Ir₈Ag (I4/mmm) / HSE12s / theoretical band gap 0.0 eV
Ag₆Ge₂O₇ (P2₁), +2% uniaxial strain along [001], other dimensions held / DFT-HSE06 / theoretical band gap 1.2 eV
Rh₄CoAl₅ (P4/mmm) / r²SCAN+rVV10 / theoretical band gap 0.0 eV
Ba₂PbMoO₆ (C2/m) / DFT-HSE06 / theoretical band gap 2.3 eV